DFT results

N vacancy near the interface of SiO2 on Si3N4 (model 2), 2.2 Å into the amorphous Si3N4 from interface 2, at a site bonded to 3 Si; HISS (remark: one site in one model; a metastable level in HSE06; not converged with the cell's size; the same calculation in HSE06 missed its lab check); defect level (+3/+2) above EV of a-Si3N4 2.95 eV